Simulation summary

We ran HSE06-D3(BJ)//r2SCAN+rVV10 on the reaction N-MoCl4* + N2H4 → N-MoCl3(NHNH2)* + HCl (co-reactant's ligand exchange; following N-H* + MoCl5 → N-MoCl4* + HCl; the grafted Mo is bonded to one N of the surface; one surface proton has also moved) on β-Si3N4(0001) with 6.0 NH2 and 6.0 NH per nm² (1.50 nm² cell) (remark: not checked against measurements) and found that its adsorption energy before reaction (negative if bound) is -0.93 eV, its energy of the separated products relative to the separated reactants is 0.65 eV, its reaction energy at the most stable site found, from separated reactants to separated products is 0.49 eV, its E(adsorbed products) − E(separated reactants), before desorption is 0.27 eV and its desorption energy of the volatile product is 0.39 eV. We ran r2SCAN+rVV10 on the etch step (*Ge)3GeCl + H2O(g) → (*Ge)2GeCl(OH) + *GeH (H2O breaking the Ge-Ge back bond) on (111)-oriented germanium in which every top surface atom carries one Cl atom (1.25 nm² cell) (remark: not checked against measurements) and found that its reactant adsorption energy (negative if bound) is -0.15 eV and its product energy relative to the separated reactants is 1.03 eV. When the reaction O-H* + AlMe2Cl → O-AlMeCl* + CH4 (first ligand exchange) on hydroxylated α-Al2O3(0001), with 15.3 bridging OH per nm² (1.37 nm² cell) is calculated with ωB97M-V//r2SCAN+rVV10 (remark: not checked against measurements), the adsorption energy before reaction (negative if bound) is -2.00 eV, the energy of the separated products relative to the separated reactants is -2.60 eV, the reaction energy at the most stable site found, from separated reactants to separated products is -3.06 eV, the E(adsorbed products) − E(separated reactants), before desorption is -2.83 eV and the desorption energy of the volatile product is 0.23 eV. We ran ωB97M-V//r2SCAN+rVV10 with a CCSD(T) cluster correction on the reaction O-H* + SiH2(NEt2)2 → O-SiH2(NEt2)* + HNEt2 (first ligand exchange) on α-cristobalite SiO<sub>2</sub>(101) surface with a single-silanol density of 4.9 nm⁻² (1.63 nm² cell) (remark: not checked against measurements) and found that its adsorption energy before reaction (negative if bound) is -1.04 eV, its energy of the separated products relative to the separated reactants is -1.04 eV, its E(adsorbed products) − E(separated reactants), before desorption is -1.48 eV and its desorption energy of the volatile product is 0.45 eV.